Computed values

At the r2SCAN+D3(BJ) level, C10H8P3O6V in C2, No. 5 (remark: doubtful) shows a mean electron effective mass of 3.77 electron masses.
At the r²SCAN level, Au2BiIn in Pmmn, No. 59 shows a calculated band gap of 0.0 eV.
At the optB88-vdW level, IrMn2 in Fd-3m, No. 227 shows a density of states within about 0.2 eV of the Fermi level of 1.341 states/eV per atom, a spin polarisation near the Fermi level of 40.73 % and a largest spin moment on one atom of 0.841 μB.
At the PBEsol level, Rb2AgLaCl6 in Fm-3m (+0.75% biaxial strain in the (110) plane) shows a volume of 31 Å³ per atom.
According to MACE-MPA-0 (machine-learned potential), IrCu2Al3 in P-3m1 has a bulk modulus of 168 GPa.
At the PBEsol+DMFT level, MnRh7 in Fm-3m shows a largest lasting moment of a d shell in the paramagnet of 3.403 μB and a largest instantaneous moment of a d shell of 3.599 μB.
At the r²SCAN level, NbW2 in Fd-3m, No. 227 (using the ZrW2 cell parameters) shows a bulk modulus of 200 GPa.
At the PBEsol level, Al2MnNi in P4/mmm, No. 123 shows a formation energy of -0.5 eV per atom.